OFR2 gives Ti8Ta2Al4C5Cl (Cm) (pair in the far arrangement) an average DOS within approximately ±0.4 eV of the Fermi level of 0.429 states/eV per atom. r2SCAN+rVV10 gives a sheet of MnTeMoO6 (P21212) (1 layer) (remark: not the ground state) an IP of 6.37 eV. DFT-LDA gives the Ca3SnSe4 (110) surface (P4/mmm) (film thickness 5.9 Å) (remark: doubtful: it includes the strain energy of another functional's geometry) a γ_surf of 0.49 J/m2. PET-OMat-S (machine-learned potential) gives RuW3Ni2Cu2Al8 (Fmmm) a cell volume per atom of 13.9 Å³/atom. r2SCAN meta-GGA predicts that a neutral Zr vacancy (15-fold site) in Zr3InN (Cmcm) (30-atom cell) has a largest atomic shift in the host crystal of 0.116 Å. PBEsol+DMFT gives Cd(Cr) in Cr3Ge (Pm-3n) (on 1 of 24 sublattice sites) a largest long-lived d-shell local moment in the paramagnetic state of 0.513 μB and a max. d-shell μ_inst of 2.052 μB. r2SCAN+D3(BJ) predicts that S(Te)⁰ in Hf3S2Se2Te2 (C2) (27 atoms per supercell) has an average outward movement of the atoms coordinating the defect site of -0.045 Å and a largest atomic shift in the host crystal of 0.062 Å. PET-OMat-S (machine-learned potential) gives the (10-10) surface of HfCu2Al (P63/mmc) (10.8 Å film) a γ_surf of 2.14 J/m2. HSE06 hybrid DFT gives the SrAs (11-20) surface (P-6m2) (film thickness 12.0 Å) a calculated lowest direct bandgap of 0.253 eV. r2SCAN meta-GGA gives SrAu2SnSeS3 (P1) a cell volume per atom of 26.8 Å³/atom. HSE06 hybrid DFT gives Y5Ir4In (P4/mmm) (remark: doubtful: it includes the strain energy of another functional's geometry) a formation energy of -0.87 eV/atom. r2SCAN meta-GGA gives the Mg2Y3Sc (101) surface (P4/mmm) (film thickness 13.9 Å) an average DOS within approximately ±0.2 eV of the Fermi level of 1.431 states/eV per atom. r2SCAN meta-GGA gives Ir(Ru) in V2MoRu (P4/mmm) (on 1 of 8 sublattice sites) an average DOS within approximately ±0.4 eV of the Fermi level of 0.660 states/eV per atom. HISS predicts that MgY2ScC (P4/mmm) has an average DOS within approximately ±0.4 eV of the Fermi level of 0.579 states/eV per atom. rVV10 predicts that W3VS5Se3 (Pm) has an average DOS within approximately ±0.4 eV of the Fermi level of 0.318 states/eV per atom. optPBE-vdW gives Zn(Mn) in MnFe2Pd4Ni5 (P4/mmm) (on 1 of 4 sublattice sites) an average DOS within approximately ±0.4 eV of the Fermi level of 0.929 states/eV per atom, a spin polarization around the Fermi energy of -41.52 %, a net magnetic moment of the simulation cell (spin only) of 50.51 μB and a highest spin magnetic moment among all atomic sites of 3.259 μB.